Crystal  Symmetry  System  Theory  Remark  Conduction band minimum below the vacuum level [eV]  lab value
BiSbSTe2  R3m  sheet, 1 layer  PBE+D3(BJ)  doubtful  4.26  -
tetragonal zirconium dioxide  -  (100) surface plane, 9.1 Å film  GGA-PBE  -  2.19  ZrO2 (phase not stated): electron affinity 2.5 eV
ZnHgSSe  P3m1, No. 156  (11-20) surface plane, 4.1 Å film  HSE06@PBE  -  3.63  -
chalcopyrite LiGaTe2  I-42d  (110) surface, 4.5 Å film  GGA-PBE  -  3.74  -